Calculated properties

Crystal  Symmetry  System  Functional  Remark  Result
Mg2SeTe  No. 122  -  PET-OMat-S (machine-learned potential)  -  enthalpy of formation -1.06 eV per atom
CsPdO6I  No. 149  neutral vacancy on the O sublattice, vs. pure elements, 27 atoms/cell  r²SCAN+rVV10  doubtful: it includes the strain energy of another functional's geometry  formation energy E_f 2.15 eV
AcHO2  No. 11  -  BEEF-vdW  -  electron effective mass m* 0.41 m_0
YRh2Ga2  -  (100) film, about 8 Å thick (on the ordered crystal's own axes), with Zn for the outermost Ga  HSE  -  theoretical energy band gap 0.00 eV
(100)-oriented HfMn2P2 surface  No. 139  film 5.7 angstroms in thickness  GGA-PBEsol  -  E_vac − E_F 4.53 eV
Y5RuCu4  -  (110)-oriented film, ~7 Å thick, outermost Cu replaced by Pd  HSE  -  E_vac − E_F 3.37 eV
Ga3N2P  No. 146  -  B3PW91  -  theoretical largest E_g near the Fermi energy 1.522 eV; theoretical HOMO-LUMO energy gap ΔE_HL 1.522 eV
(100)-oriented InAl2P2As surface  No. 119  film 8.0 angstroms in thickness  GGA-PBEsol  -  electron affinity (EA) 4.27 eV
Zn3GaO4  No. 121  neutral vacancy on the Ga sublattice, 32-atom simulation cell  HSE  -  average DOS within approximately ±0.4 eV of the Fermi level 0.042 states/eV per atom
Cs2KCdF6  No. 12  neutral K antisite on the Cs site, vs. pure elements, 30 atoms/cell  LDA  doubtful: it includes the strain energy of another functional's geometry  formation energy E_f 0.50 eV
(110)-oriented ZrAu2Ga surface  No. 225  film 4.6 angstroms in thickness  GGA-PBEsol  -  surface energy 1.19 J m-2
(010)-oriented Ag2CdSiS3Te surface  No. 8  film 11.8 angstroms in thickness  optB88-vdW  -  VBM depth below vacuum 5.69 eV